{"formula": "gas-phase reaction Se(SiH3)2 → Se(SiH3) + SiH3", "xc": "PBE0-D3(BJ)", "initial-state Se-Si bond length for the ligand that is lost [Å]": 2.276, "overall Wiberg-Mayer bond order between the leaving ligand and the rest of the complex": 1.00, "relaxed force constant of the bond that breaks [N/m]": 202, "atoms-in-molecules (AIM) charge on the leaving ligand in the reactant [e]": 0.62, "ΔE_elec for dissociation into unrelaxed fragments [kJ/mol]": 335}